Computed values

- polar Hf$_{0.5}$Zr$_{0.5}$O$_2$ with Pca2_1 symmetry in bulk form, ordered alloy, at -2% biaxial strain in its (111) plane: r2SCAN+rVV10 (remark: not checked against measurements) spontaneous polarization normal to (111) (counted from cubic fluorite) 35.7 μC/cm²